Simulation summary

Q: What does DFT-HSE06 give for an N atom (bonded to 1 B at 1.51 Å and 2 Si at 1.74 to 1.77 Å; bonded to the added B; 2.8 Å into the amorphous Si4O5N2 from the interface) at a Si dangling bond (backed by two N and one O) with B in place of the Si (charge 0; 4.0 Å into the amorphous Si4O5N2 from the interface) in a stack of Si4O5N2 on Si(001) (remark: one small model of the interface)?
A: The IAO atomic charge of nitrogen in the electronic ground state is -0.92 e.

Q: What does DFT-HSE06 give for an N atom (bonded to 4 Ga at 1.87 to 1.97 Å; 3.1 Å from the defect's centre; 1.7 Å into the GaN from the interface at the Ga face (0001) of GaN) at an N vacancy with added F (charge +2; 1.3 Å into the GaN from the interface at the Ga face (0001) of GaN) in a stack of Al<sub>2</sub>O<sub>3</sub>/GaN(0001) stack (remark: one small model of the interface; the glass has partly ordered)?
A: The IAO atomic charge of nitrogen in the electronic ground state is -0.87 e.

Task: estimate the DFT-HSE06 result for an added N atom (bonded to 1 Si at 1.74 Å, 1 Ga at 1.94 Å, 1 Zn at 2.00 Å and 1 In at 2.17 Å; at the interface) at an O vacancy with added N (charge -1; at the interface) in a stack of amorphous InGaZnO<sub>4</sub> capped with amorphous SiO<sub>2</sub> (remark: one small model of the interface; includes a wider rearrangement of the stack).
Answer: IAO atomic charge of nitrogen in the electronic ground state -1.17 e

Task: estimate the DFT-HSE06 result for an N atom (bonded to 1 Si at 1.89 Å and 3 Ga at 1.95 to 2.00 Å; bonded to the added Si; 1.3 Å into the GaN from the interface at the Ga face (0001) of GaN) at a Ga dangling bond (backed by three N) with Si in place of the Ga (charge 0; 0.6 Å into the GaN from the interface at the Ga face (0001) of GaN) in a stack of SiO<sub>2</sub> on polar GaN surfaces (remark: one small model of the interface).
Answer: IAO atomic charge of nitrogen in the electronic ground state -0.87 e

Task: estimate the DFT-HSE06 result for an N atom (bonded to 2 Si at 1.73 to 1.74 Å and 1 Ga at 1.88 Å; 0.0 Å from the defect's centre; 1.1 Å into the amorphous Si3N4 from the interface at the Ga face (0001) of GaN) at an N dangling bond (backed by two Si and one Ga) (charge -1; 1.1 Å into the amorphous Si3N4 from the interface at the Ga face (0001) of GaN) in a stack of Si<sub>3</sub>N<sub>4</sub> on polar GaN surfaces (remark: one small model of the interface).
Answer: IAO atomic charge of nitrogen in the electronic ground state -1.08 e